Calculated properties

With RPBE on rescaled r2SCAN geometries, we obtain for an unsupported (0001) film with a thickness of 1.43 nm, made of MoP (P-6m2) (9 atomic layers, Mo-terminated on both sides, T = 300 K, transport along [11-20]) (remark: not checked against measurements) a width-normalised Sharvin conductance G_Sh/W of 11.1 G₀/nm, a conductance per unit cross-section in the ballistic limit of 0.598 ×10¹⁵ S/m², a ballistic G/A as a fraction of the bulk value of 0.990 and a fraction of bulk conductivity at the same constant scattering time of 0.592.
Calculations on a free-standing 0.75 nm thick (101) film of CuAl2 (I4/mcm) (12 atomic layers, both faces Al-terminated and cut 0.34 Å above the next Cu layer, 300 K, current along [010]) with RPBE on rescaled r2SCAN geometries (remark: not checked against measurements) yield a width-normalized ballistic conductance at ΔE_F = -0.2 eV of 6.60 G₀/nm, a width-normalized ballistic conductance at ΔE_F = -0.1 eV of 6.31 G₀/nm, a width-normalized ballistic conductance at ΔE_F = +0.1 eV of 7.09 G₀/nm and a width-normalized ballistic conductance at ΔE_F = +0.2 eV of 7.38 G₀/nm.
Calculations on an unsupported (010) film with a thickness of 0.9 nm, made of TiSi2 (Cmcm) (6 atomic planes, Si termination top and bottom, bulk-truncated d_12(Si–Ti) = 1.99 Å, 300 K, I ∥ [001]) with RPBE on rescaled r2SCAN geometries (remark: not checked against measurements) yield a width-normalised Sharvin conductance G_Sh/W of 9.22 G₀/nm, a conductance per unit cross-section in the ballistic limit of 0.785 ×10¹⁵ S/m², a ballistic G/A as a fraction of the bulk value of 2.15 and a fraction of bulk conductivity at the same constant scattering time of 1.81.
Calculations on an unsupported (111) film with a thickness of 3.1 nm, made of Cu (Fm-3m) (15 atomic planes, ordered array of 9 N adatoms per nm² on the upper surface, at 300 K, current flow in the [1-21] direction) with PBEsol on rescaled r2SCAN geometries (remark: not checked against measurements) yield a width-normalized ballistic conductance at ΔE_F = -0.2 eV of 37.0 G₀/nm, a width-normalized ballistic conductance at ΔE_F = -0.1 eV of 37.2 G₀/nm, a width-normalized ballistic conductance at ΔE_F = +0.1 eV of 35.5 G₀/nm and a width-normalized ballistic conductance at ΔE_F = +0.2 eV of 33.4 G₀/nm.
Calculations on an unsupported (110) film with a thickness of 1.14 nm, made of NiSi2 (Fm-3m) (6 atomic layers thick, [001] transport direction, T = 300 K) with PBEsol on rescaled r2SCAN geometries (remark: not checked against measurements) yield a width-normalised Sharvin conductance G_Sh/W of 7.69 G₀/nm, a conductance per unit cross-section in the ballistic limit of 0.521 ×10¹⁵ S/m², a ballistic G/A as a fraction of the bulk value of 0.943 and a fraction of bulk conductivity at the same constant scattering time of 0.828.
Calculations on a free-standing 1.81 nm thick (110) film of MoSi2 (I4/mmm) (8 atomic layers, with 5.6 H atoms/nm² adsorbed in an ordered layer on the top face, 300 K, current along [1-1-1]) with r2SCAN (remark: not checked against measurements) yield a width-normalised Sharvin conductance G_Sh/W of 5.27 G₀/nm, a conductance per unit cross-section in the ballistic limit of 0.225 ×10¹⁵ S/m², a ballistic G/A as a fraction of the bulk value of 1.67, a fraction of bulk conductivity at the same constant scattering time of 1.24 and a ballistic conductance ratio G/G_clean (same crystallographic direction) of 0.824.
Calculations on a free-standing 0.22 nm thick (110) film of Mo (Im-3m) (1 atomic layer, 300 K, current along [001]) with PBEsol + non-self-consistent spin-orbit coupling on rescaled r2SCAN geometries (remark: not checked against measurements; the relaxation wasn't fully converged; functionals differ widely on its moments) yield a width-normalised Sharvin conductance G_Sh/W of 10.9 G₀/nm, a conductance per unit cross-section in the ballistic limit of 3.82 ×10¹⁵ S/m², a ballistic G/A as a fraction of the bulk value of 2.95 and a fraction of bulk conductivity at the same constant scattering time of 2.31.
With RPBE on rescaled r2SCAN geometries, we obtain for a free-standing 0.75 nm thick (110) film of CoSi2 (Fm-3m) (4 atomic layers, 300 K, current along [1-10]) (remark: not checked against measurements) a width-normalized ballistic conductance at ΔE_F = -0.2 eV of 6.15 G₀/nm, a width-normalized ballistic conductance at ΔE_F = -0.1 eV of 6.21 G₀/nm, a width-normalized ballistic conductance at ΔE_F = +0.1 eV of 7.68 G₀/nm and a width-normalized ballistic conductance at ΔE_F = +0.2 eV of 6.62 G₀/nm.
Calculations on an unsupported (100) film with a thickness of 1.33 nm, made of Rh (Fm-3m) (7 atomic layers thick, [011] transport direction, T = 300 K) with PBEsol on rescaled r2SCAN geometries (remark: not checked against measurements) yield a width-normalised Sharvin conductance G_Sh/W of 30.0 G₀/nm, a conductance per unit cross-section in the ballistic limit of 1.76 ×10¹⁵ S/m², a ballistic G/A as a fraction of the bulk value of 0.755 and a fraction of bulk conductivity at the same constant scattering time of 0.608.
With PBEsol on rescaled r2SCAN geometries, we obtain for a free-standing 2.34 nm thick (010) film of NiSi (Pnma) (14 atomic layers, 300 K, current along [100]) (remark: not checked against measurements) a width-normalised Sharvin conductance G_Sh/W of 17.0 G₀/nm, a conductance per unit cross-section in the ballistic limit of 0.564 ×10¹⁵ S/m², a ballistic G/A as a fraction of the bulk value of 0.863 and a fraction of bulk conductivity at the same constant scattering time of 0.691.
Calculations on an unsupported (110) film with a thickness of 1.41 nm, made of Nb (Im-3m) (6 atomic layers thick, [1-1-1] transport direction, T = 300 K) with RPBE on rescaled r2SCAN geometries (remark: not checked against measurements) yield a width-normalized ballistic conductance at ΔE_F = -0.2 eV of 27.6 G₀/nm, a width-normalized ballistic conductance at ΔE_F = -0.1 eV of 25.9 G₀/nm, a width-normalized ballistic conductance at ΔE_F = +0.1 eV of 23.9 G₀/nm and a width-normalized ballistic conductance at ΔE_F = +0.2 eV of 23.0 G₀/nm.
With r2SCAN, we obtain for an unsupported (110) film with a thickness of 1.05 nm, made of RuAl (Pm-3m) (5 atomic planes, ordered array of 7.9 H adatoms per nm² on the upper surface, at 300 K, current flow in the [001] direction) (remark: not checked against measurements; magnetic here, unlike the bulk, perhaps spuriously; functionals differ widely on its moments) a width-normalised Sharvin conductance G_Sh/W of 13.5 G₀/nm, a conductance per unit cross-section in the ballistic limit of 0.992 ×10¹⁵ S/m², a ballistic G/A as a fraction of the bulk value of 0.783, a fraction of bulk conductivity at the same constant scattering time of 0.600, a G↑/(G↑ + G↓) in the ballistic limit (↑ = majority spin) of 49 % and a ballistic conductance ratio G/G_clean (same crystallographic direction) of 0.882.
Calculations on an unsupported (111) film with a thickness of 0.45 nm, made of Pt (Fm-3m) (2 atomic layers thick, [10-1] transport direction, T = 300 K) with PBEsol (remark: not checked against measurements) yield a width-normalized ballistic conductance at ΔE_F = -0.2 eV of 11.7 G₀/nm, a width-normalized ballistic conductance at ΔE_F = -0.1 eV of 12.3 G₀/nm, a width-normalized ballistic conductance at ΔE_F = +0.1 eV of 11.6 G₀/nm and a width-normalized ballistic conductance at ΔE_F = +0.2 eV of 9.34 G₀/nm.
Calculations on an unsupported (100) film with a thickness of 0.8 nm, made of Al (Fm-3m) (4 atomic layers thick, [011] transport direction, T = 300 K) with r2SCAN (remark: not checked against measurements) yield a width-normalised Sharvin conductance G_Sh/W of 15.2 G₀/nm, a conductance per unit cross-section in the ballistic limit of 1.48 ×10¹⁵ S/m², a ballistic G/A as a fraction of the bulk value of 1.08 and a fraction of bulk conductivity at the same constant scattering time of 1.01.
With r2SCAN, we obtain for a free-standing 0.94 nm thick (10-10) film of Ru (P63/mmc) (8 atomic layers, both faces Ru-terminated and cut 0.78 Å above the next layer, 300 K, current along [1-210]) (remark: not checked against measurements; magnetic here, unlike the bulk, perhaps spuriously; functionals differ widely on its moments) a width-normalized ballistic conductance at ΔE_F = -0.2 eV of 15.5 G₀/nm, a width-normalized ballistic conductance at ΔE_F = -0.1 eV of 16.0 G₀/nm, a width-normalized ballistic conductance at ΔE_F = +0.1 eV of 18.7 G₀/nm and a width-normalized ballistic conductance at ΔE_F = +0.2 eV of 19.9 G₀/nm.
With RPBE on rescaled PBEsol geometries, we obtain for a free-standing 0.2 nm thick (110) film of CoAl (Pm-3m) (1 atomic layer, 300 K, current along [001]) (remark: not checked against measurements) a width-normalized ballistic conductance at ΔE_F = -0.2 eV of 3.27 G₀/nm, a width-normalized ballistic conductance at ΔE_F = -0.1 eV of 2.58 G₀/nm, a width-normalized ballistic conductance at ΔE_F = +0.1 eV of 2.43 G₀/nm and a width-normalized ballistic conductance at ΔE_F = +0.2 eV of 2.72 G₀/nm.
With r2SCAN, we obtain for an unsupported (11-20) film with a thickness of 1.17 nm, made of TaN (P-6m2) (8 atomic layers thick, [0001] transport direction, T = 300 K) (remark: not checked against measurements; magnetic here, unlike the bulk, perhaps spuriously; functionals differ widely on its moments; another spin state competes) a width-normalised Sharvin conductance G_Sh/W of 5.61 G₀/nm, a conductance per unit cross-section in the ballistic limit of 0.370 ×10¹⁵ S/m², a ballistic G/A as a fraction of the bulk value of 15.7, a fraction of bulk conductivity at the same constant scattering time of 15.2 and a G↑/(G↑ + G↓) in the ballistic limit (↑ = majority spin) of 54 %.
With PBEsol on rescaled r2SCAN geometries, we obtain for a free-standing 0.77 nm thick (100) film of Ir (Fm-3m) (4 atomic layers, with 6.7 F atoms/nm² adsorbed in an ordered layer on the top face, 300 K, current along [011]) (remark: not checked against measurements) a width-normalised Sharvin conductance G_Sh/W of 14.7 G₀/nm, a conductance per unit cross-section in the ballistic limit of 1.49 ×10¹⁵ S/m², a ballistic G/A as a fraction of the bulk value of 0.729, a fraction of bulk conductivity at the same constant scattering time of 0.408 and a ballistic conductance ratio G/G_clean (same crystallographic direction) of 0.664.
With PBEsol on rescaled r2SCAN geometries, we obtain for an unsupported (110) film with a thickness of 3.04 nm, made of Ta (Im-3m) (13 atomic layers thick, [001] transport direction, T = 300 K) (remark: not checked against measurements; a lower magnetic state may have been missed) a width-normalised Sharvin conductance G_Sh/W of 66.2 G₀/nm, a conductance per unit cross-section in the ballistic limit of 1.70 ×10¹⁵ S/m², a ballistic G/A as a fraction of the bulk value of 0.919 and a fraction of bulk conductivity at the same constant scattering time of 0.849.
Calculations on an unsupported (0001) film with a thickness of 0.44 nm, made of NbSi2 (P6222) (2 atomic layers thick, [11-20] transport direction, T = 300 K) with PBEsol + non-self-consistent spin-orbit coupling on rescaled r2SCAN geometries (remark: not checked against measurements) yield a width-normalised Sharvin conductance G_Sh/W of 3.64 G₀/nm, a conductance per unit cross-section in the ballistic limit of 0.644 ×10¹⁵ S/m², a ballistic G/A as a fraction of the bulk value of 1.79 and a fraction of bulk conductivity at the same constant scattering time of 2.29.
Calculations on a free-standing 1.06 nm thick (110) film of IrAl (Pm-3m) (5 atomic layers, 300 K, current along [001]) with PBEsol on rescaled r2SCAN geometries (remark: not checked against measurements) yield a width-normalized ballistic conductance at ΔE_F = -0.2 eV of 11.7 G₀/nm, a width-normalized ballistic conductance at ΔE_F = -0.1 eV of 11.3 G₀/nm, a width-normalized ballistic conductance at ΔE_F = +0.1 eV of 10.0 G₀/nm and a width-normalized ballistic conductance at ΔE_F = +0.2 eV of 9.24 G₀/nm.
Calculations on an unsupported (0001) film with a thickness of 0.19 nm, made of Pd2Si (P-62m) (1 atomic layer, both faces Pd/Si-terminated and cut 1.75 Å above the next Pd/Si layer, 300 K, current along [11-20]) with r2SCAN (remark: not checked against measurements) yield a width-normalized ballistic conductance at ΔE_F = -0.2 eV of 2.78 G₀/nm, a width-normalized ballistic conductance at ΔE_F = -0.1 eV of 2.90 G₀/nm, a width-normalized ballistic conductance at ΔE_F = +0.1 eV of 3.40 G₀/nm and a width-normalized ballistic conductance at ΔE_F = +0.2 eV of 4.06 G₀/nm.
With PBEsol on rescaled r2SCAN geometries, we obtain for an unsupported (100) film with a thickness of 0.41 nm, made of Au (Fm-3m) (2 atomic layers thick, [001] transport direction, T = 300 K) (remark: not checked against measurements) a width-normalized ballistic conductance at ΔE_F = -0.2 eV of 5.29 G₀/nm, a width-normalized ballistic conductance at ΔE_F = -0.1 eV of 5.41 G₀/nm, a width-normalized ballistic conductance at ΔE_F = +0.1 eV of 5.61 G₀/nm and a width-normalized ballistic conductance at ΔE_F = +0.2 eV of 5.72 G₀/nm.
With PBEsol + non-self-consistent spin-orbit coupling on rescaled r2SCAN geometries, we obtain for an unsupported (101) film with a thickness of 2.97 nm, made of WSi2 (I4/mmm) (30 atomic planes, Si termination top and bottom, bulk-truncated d_12(Si–W) = 0.99 Å, 300 K, I ∥ [1-1-1]) (remark: not checked against measurements) a width-normalised Sharvin conductance G_Sh/W of 8.97 G₀/nm, a conductance per unit cross-section in the ballistic limit of 0.234 ×10¹⁵ S/m², a ballistic G/A as a fraction of the bulk value of 1.43 and a fraction of bulk conductivity at the same constant scattering time of 0.652.
Calculations on an unsupported (100) film with a thickness of 0.43 nm, made of Mo2N (I41/amd) (2 atomic layers thick, [001] transport direction, T = 300 K) with PBEsol on rescaled r2SCAN geometries (remark: not checked against measurements) yield a width-normalized ballistic conductance at ΔE_F = -0.2 eV of 4.47 G₀/nm, a width-normalized ballistic conductance at ΔE_F = -0.1 eV of 5.31 G₀/nm, a width-normalized ballistic conductance at ΔE_F = +0.1 eV of 5.14 G₀/nm and a width-normalized ballistic conductance at ΔE_F = +0.2 eV of 5.06 G₀/nm.
Calculations on an unsupported (100) film with a thickness of 0.73 nm, made of RuSi (Pm-3m) (5 atomic layers, Si-terminated on both sides, T = 300 K, transport along [010]) with r2SCAN (remark: not checked against measurements; magnetic here, unlike the bulk, perhaps spuriously) yield a width-normalized ballistic conductance at ΔE_F = -0.2 eV of 5.30 G₀/nm, a width-normalized ballistic conductance at ΔE_F = -0.1 eV of 5.61 G₀/nm, a width-normalized ballistic conductance at ΔE_F = +0.1 eV of 5.93 G₀/nm and a width-normalized ballistic conductance at ΔE_F = +0.2 eV of 6.31 G₀/nm.
Calculations on an unsupported (111) film with a thickness of 0.71 nm, made of Al3Sc (Pm-3m) (3 atomic planes, ordered array of 3.5 Cl adatoms per nm² on the upper surface, at 300 K, current flow in the [1-21] direction) with PBEsol on rescaled r2SCAN geometries (remark: not checked against measurements) yield a width-normalized ballistic conductance at ΔE_F = -0.2 eV of 3.18 G₀/nm, a width-normalized ballistic conductance at ΔE_F = -0.1 eV of 2.57 G₀/nm, a width-normalized ballistic conductance at ΔE_F = +0.1 eV of 3.41 G₀/nm and a width-normalized ballistic conductance at ΔE_F = +0.2 eV of 3.58 G₀/nm.
With PBEsol, we obtain for an unsupported (0001) film with a thickness of 1.78 nm, made of Co (P63/mmc) (9 atomic layers thick, [11-20] transport direction, T = 300 K) (remark: not checked against measurements) a width-normalized ballistic conductance at ΔE_F = -0.2 eV of 26.2 G₀/nm, a width-normalized ballistic conductance at ΔE_F = -0.1 eV of 26.2 G₀/nm, a width-normalized ballistic conductance at ΔE_F = +0.1 eV of 27.7 G₀/nm and a width-normalized ballistic conductance at ΔE_F = +0.2 eV of 28.6 G₀/nm.
With PBEsol on rescaled r2SCAN geometries, we obtain for a free-standing 0.31 nm thick (010) film of RhSi (Pnma) (2 atomic layers, 300 K, current along [100]) (remark: not checked against measurements; very sensitive to the Fermi level) a width-normalized ballistic conductance at ΔE_F = -0.2 eV of 2.67 G₀/nm, a width-normalized ballistic conductance at ΔE_F = -0.1 eV of 2.57 G₀/nm, a width-normalized ballistic conductance at ΔE_F = +0.1 eV of 1.64 G₀/nm and a width-normalized ballistic conductance at ΔE_F = +0.2 eV of 2.20 G₀/nm.